Simulation summary

1. rhombohedral Ga$_2$O$_3$ in R$\bar{3}$: DFT-PBE highest Gamma-point phonon wavenumber of the calculated cell 635.0 cm^-1
2. tetragonal Ge$_3$Sn in P$\bar{4}$m2: LDA (VWN) electronic density of states near the Fermi level (within about 0.4 eV) 0.090 states/eV per atom
3. orthorhombic FePtNi$_2$ (110) in Pmmm, 8.3 Å film: DFT-PBE electronic density of states near the Fermi level (within about 0.2 eV) 1.066 states/eV per atom, DOS spin polarization near E$_F$ -56.46 %, largest local spin magnetic moment μ$_{spin}$ 2.958 Bohr magnetons
4. MnP-type NiSi (001) in Pnma, 5.6 Å film: DFT-PBE E$_{vac}$ − E$_F$ 4.31 eV; vs experiment: NiSi (Pnma): work function 4.84 eV (approximate value)